Computed values

Calculations on MgSeO3 [R-3] with r2SCAN+rVV10 yield a net magnetization of 0.00 Bohr magnetons per atom.